GGA-PBEsol run on Gd3Co2Zn (P4/mmm) (remark: doubtful) finished: elastic stiffness c13 = 53.64 GPa, elastic stiffness c33 = 114.6 GPa, elastic stiffness c44 = 28.74 GPa, maximum site-projected spin moment = 7.099 Bohr magnetons, polycrystalline Poisson's ratio ν (Hill average) = 0.315, speed of sound (longitudinal, polycrystalline) = 3.606 km s⁻¹